AgZn4Al2 (C2/m) / PET-OMAD-S (machine-learned potential) (remark: without LO-TO splitting) / highest-frequency Γ mode without LO–TO splitting: 406 cm-1
Rb2HSeI (#11) / DFT (LDA) / computed direct band gap: 2.659 eV
Zr2InN (#194), under uniaxial strain of -0.75% in the [0001] direction / r2SCAN+SOC / near-Fermi-level density of states (DOS, window half-width ≈ 0.2 eV): 0.404 states/eV per atom / ΔE vs. the undeformed cell: 0.527 meV per atom / stress along the uniaxial loading direction (positive for tension): -1.339 GPa
V4GaSiN2 (#187) / DFT-HSE06 (remark: doubtful: it includes the strain energy of another functional's geometry) / formation enthalpy: -0.8 eV atom⁻¹
A15 V3Ir (#223), under uniaxial strain of +3% in the [001] direction / DFT (LDA) / near-Fermi-level density of states (DOS, window half-width ≈ 0.2 eV): 0.687 states/eV per atom / ΔE vs. the undeformed cell: 14.80 meV per atom / stress along the uniaxial loading direction (positive for tension): 11.58 GPa
Ag2Cu2InSn (#107), in the Pd2Cu2InSn lattice / DFT-HSE06 / computed electronic band gap: 0.0 eV
ordered SnS0.6Se0.4 (#166) / DFT-r2SCAN / average volume per atom: 26 Å^3/atom
Rh2FeAl (#123) / DFT-r2SCAN / near-Fermi-level density of states (DOS, window half-width ≈ 0.2 eV): 0.443 states/eV per atom / average band velocity magnitude at E_F: 3.164 10⁵ m/s / electron spin polarization in an energy window around E_F: -59.71 % / maximum atom-resolved spin moment: 3.402 Bohr magnetons
ZnGaAl (#216) / DFT (LDA) / lowest zone-center optical phonon frequency (negative if imaginary): 165.3 cm-1
Li2CrOF5 (#8), in the Li2MoOF5 lattice / MVS / net magnetic moment μ: 0.1 Bohr magnetons per atom
RhAlCl6 (#5) / DFT (LDA) / B_0: 30 GPa
Cd2Sn2P3Sb (#5) / AM05 (remark: doubtful: it includes the strain energy of another functional's geometry) / formation enthalpy: 0.0 eV atom⁻¹
Cs2HgGeSe4 (I-42m) / DFT-r2SCAN (remark: without LO-TO splitting) / highest-frequency Γ mode without LO–TO splitting: 266 cm-1
KLiPdO2 (#12) / TPSS / electron effective mass m*: 1.43 mₑ
Ti2NiB2 (#127) / DFT-HSE06 / near-Fermi-level density of states (DOS, window half-width ≈ 0.2 eV): 0.345 states/eV per atom
Na2GeBr2Cl2 (#65), +3% [010] uniaxial strain, lateral dimensions fixed / DFT-PBEsol / lowest zone-center optical phonon frequency (negative if imaginary): 39.23 cm-1 / mean electronic dielectric constant ε_∞: 3.598 / n_∞ (orientational average): 1.897